DFT results

La8Fe4Ti4GeAsP2N12 (Pm) by r²SCAN -> net magnetization 0.0 Bohr magnetons per atom
AgHf2O3(BO3) (P2_1/m) by r²SCAN -> net magnetization 0.0 Bohr magnetons per atom
Al2TiO5 (Pnna) by r²SCAN -> net magnetization 0.0 Bohr magnetons per atom
Zn3O2Se (P1) by r2SCAN+rVV10 -> net magnetization 0.0 Bohr magnetons per atom